Calculated properties

CO$_{2}$ on hydroxylated bixbyite Y$_{2}$O$_{3}$(111) with 3.1 bridging OH per nm² (molecularly adsorbed at 0.52 per nm²) was studied in ωB97M-V//r²SCAN+rVV10 (remark: not checked against measurements), where its adsorption energy E$_{ads}$ (negative = exothermic) equals -1.79 eV. adsorbed SiH$_{2}$ on the hydroxylated ($\bar{1}$11) surface of monoclinic ZrO$_{2}$, with 4.5 bridging OH groups per nm² (molecularly adsorbed at 0.75 per nm²) was studied in r²SCAN+rVV10 (remark: not checked against measurements; a bond of the surface opens), where its adsorption energy E$_{ads}$ (negative = exothermic) equals -2.74 eV. Within r²SCAN+rVV10//rev-vdW-DF2, CH$_{3}$OH on the Al-terminated (110) surface of Al$_{3}$Ti (remark: the same calculation in rev-vdW-DF2 missed its lab check) is found to have an E$_{ads}$ (negative if bound) of -0.77 eV and an E$_{f}$ [CH$_{4}$(g)/H$_{2}$O(g)/H$_{2}$(g) reference] of 0.51 eV. iPrCpH adsorbed on hydroxylated α-Al2O3(0001), with 15.3 bridging OH per nm² (molecularly adsorbed at 0.73 per nm²) was studied in RPBE-D3//r²SCAN+rVV10 (remark: not checked against measurements), where its adsorption energy E$_{ads}$ (negative = exothermic) equals -0.83 eV. In(NMe2)3 adsorbed on bare Cu(111) (molecularly adsorbed at 0.67 per nm²) was studied in r²SCAN+rVV10 (remark: this method missed its lab check; counts from the monomer, though the vapour can be largely dimers), where its adsorption energy E$_{ads}$ (negative = exothermic) equals -3.15 eV. tricarbonyl(1,3-cyclohexadiene)ruthenium adsorbed on TiN(111), with a full layer of NH in the places of the next N (molecularly adsorbed at 1.08 per nm²) was studied in vdW-DF2 (remark: not checked against measurements; an idealized termination), where its adsorption energy E$_{ads}$ (negative = exothermic) equals -0.57 eV. Within RPBE//rev-vdW-DF2, SiH$_{4}$(ads) on Cl-precovered Rh(111) with an Cl areal density of 4.0 × 10^14 cm⁻² (slab area 1.01 × 10⁻¹⁴ cm² per cell) (remark: the same calculation in rev-vdW-DF2 missed its lab check on clean surfaces; an adsorbed state may be short-lived; it may split as it lands) is found to have an E$_{ads}$ (negative if bound) of 0.16 eV. Within RPA+rSE@PBEsol//r²SCAN+rVV10, AlCl₃ on GaN(0001) with the top Ga atoms 75% NH₂- and 25% NH₃-covered (coverage 0.95 per nm², intact) (remark: not checked against measurements; the slab has an unscreened polarization field; counts from the monomer, though the vapour can be largely dimers) is found to have an adsorption energy E$_{ads}$ (negative = exothermic) of -1.76 eV.